Computed values

Q: What does PBE0-D3(BJ)//ωB97X-D3(BJ) give for the gas-phase protolysis MoH2(EtCp)2 + HCl → MoH(EtCp)2Cl + H2 (remark: the same calculation in ωB97M-V missed its lab check on activation energies)?
A: The ΔH‡(298 K) relative to separated reactants on the singlet surface is 102.7 kJ mol⁻¹.

Q: What does r2SCAN-D4//ωB97X-D3(BJ) give for the gas-phase reaction Pt(acac)2 + NH$_{2}$ → Pt(CH$_{3}$C(O)CHC(CH$_{2}$)O)(acac) + NH$_{3}$ (acac: acetylacetonate) (remark: the same calculation in ωB97M-V missed its lab check on activation energies)?
A: The H(TS) − H(separated reactants) at 298 K on the doublet (S = 1/2) surface is 0.6 kJ mol⁻¹.

Q: What does PBE0-D3(BJ)//ωB97X-D3(BJ) give for the abstraction reaction IrCl(CO)$_{3}$ + CH$_{3}$ → Ir(CO)$_{3}$ + CH$_{3}$Cl in the gas phase (remark: the same calculation in ωB97M-V missed its lab check on activation energies; strong spin-orbit coupling is left out)?
A: The H(TS) − H(separated reactants) at 298 K on the doublet (S = 1/2) surface is 59.0 kJ mol⁻¹.

Q: What does PBE0-D3(BJ)//ωB97X-D3(BJ) give for the gas-phase ligand exchange Ti(CH3)2CpCl + Al(CH3)3 → Ti(CH3)3Cp + Al(CH3)2Cl (remark: not checked against measurements; the saddle lies below the separated products)?
A: The ΔH‡(298 K) relative to separated reactants on the singlet surface is -32.3 kJ mol⁻¹.

Q: What does ωB97M-V//ωB97X-D3(BJ) give for the gas-phase ligand exchange MoI4 + Zn(C2H5)2 → Mo(C2H5)I3 + Zn(C2H5)I (remark: not checked against measurements)?
A: The enthalpic barrier at 298 K from infinitely separated reactants along the triplet reaction path is -15.5 kJ mol⁻¹.

Q: What does ωB97M-V//ωB97X-D3(BJ) give for the bimolecular oxidative-addition reaction between RhH(PF$_{3}$)$_{3}$(g) and SiH$_{2}$Cl$_{2}$(g) producing RhH(SiH$_{2}$Cl)Cl(PF$_{3}$)$_{3}$(g) (remark: this method missed its lab check on activation energies)?
A: The ΔH‡(298 K) relative to separated reactants on the singlet surface is 24.1 kJ mol⁻¹.

Q: What does PW6B95-D3(BJ)//ωB97X-D3(BJ) give for the reaction of SiH$_{2}$ClCH$_{3}$ with H$_{2}$ to form SiH$_{3}$Cl and CH$_{4}$ in the gas phase (remark: the same calculation in ωB97M-V missed its lab check on activation energies)?
A: The ΔH‡(298 K) relative to separated reactants on the singlet surface is 269.5 kJ mol⁻¹.

Task: estimate the r2SCAN-D4//ωB97X-D3(BJ) result for the gas-phase ligand exchange Co(tmeda)Cl2 + SiH2Cl2 → CoH(tmeda)Cl + SiHCl3 (tmeda: tetramethylethylenediamine) (remark: not checked against measurements; the saddle lies below the separated products).
Answer: ΔH‡(298 K) from separated reactants on the quartet surface 58.9 kJ mol⁻¹

Q: What does ωB97M-V//ωB97X-D3(BJ) give for the reaction of SiH(CH$_{3}$)$_{2}$(NH$_{2}$) with NH$_{3}$ to form SiH(CH$_{3}$)(NH$_{2}$)$_{2}$ and CH$_{4}$ in the gas phase (remark: this method missed its lab check on activation energies)?
A: The ΔH‡(298 K) relative to separated reactants on the singlet surface is 181.2 kJ mol⁻¹.

Task: estimate the PW6B95-D3(BJ)//ωB97X-D3(BJ) result for the reaction of Rh(NH$_{2}$)F$_{5}$ with NH$_{3}$ to form Rh(NH$_{2}$)$_{2}$F$_{4}$ and HF in the gas phase (remark: the same calculation in ωB97M-V missed its lab check on activation energies; spin-contaminated).
Answer: H(TS) − H(separated reactants) at 298 K on the doublet (S = 1/2) surface -20.3 kJ mol⁻¹

Task: estimate the PBE0-D3(BJ)//ωB97X-D3(BJ) result for the gas-phase oxidative addition Pt(CH3)2(CO) + N2H4 → Pt(CH3)2(NH2)2(CO) (remark: the same calculation in ωB97M-V missed its lab check on activation energies; spin-contaminated).
Answer: ΔH‡(298 K) relative to separated reactants on the singlet surface 133.2 kJ mol⁻¹

Q: What does PBE0-D3(BJ)//ωB97X-D3(BJ) give for the gas-phase reaction Ru(dmbd)(CO)2 + Si(CH3)(OSiH3)3 → Ru(Si(OSiH3)3)(dmbd)(CH3)(CO)2 (second reactant: a molecular model of a methyl; surface modeled: a low-k organosilicate; dmbd: 2,3-dimethylbutadiene) (remark: not checked against measurements; part of the path wasn't followed, so the barrier may be higher)?
A: The ΔH‡(298 K) relative to separated reactants on the singlet surface is 30.8 kJ mol⁻¹.

Q: What does PW6B95-D3(BJ)//ωB97X-D3(BJ) give for the gas-phase silylation MgCp2 + SiH4 → Mg(SiH3)Cp + CpH (remark: not checked against measurements)?
A: The ΔH‡(298 K) relative to separated reactants on the singlet surface is 148.0 kJ mol⁻¹.

Task: estimate the ωB97M-V//ωB97X-D3(BJ) result for the reaction of SiH(CH$_{3}$)$_{2}$(OCH$_{3}$) with CH$_{3}$OH to form SiH(CH$_{3}$)(OCH$_{3}$)$_{2}$ and CH$_{4}$ in the gas phase (remark: this method missed its lab check on activation energies).
Answer: ΔH‡(298 K) relative to separated reactants on the singlet surface 149.9 kJ mol⁻¹

Q: What does r2SCAN-D4//ωB97X-D3(BJ) give for the reaction of Ta(NH$_{2}$)$_{3}$Cl$_{2}$ with NH$_{3}$ to form Ta(NH$_{2}$)$_{4}$Cl and HCl in the gas phase (remark: the same calculation in ωB97M-V missed its lab check on activation energies; the saddle lies below the separated products)?
A: The ΔH‡(298 K) relative to separated reactants on the singlet surface is 30.2 kJ mol⁻¹.

Task: estimate the r2SCAN-D4//ωB97X-D3(BJ) result for the reaction of SiHClI$_{2}$ with HCl to form SiCl$_{2}$I$_{2}$ and H$_{2}$ in the gas phase (remark: the same calculation in ωB97M-V missed its lab check on activation energies).
Answer: ΔH‡(298 K) relative to separated reactants on the singlet surface 151.6 kJ mol⁻¹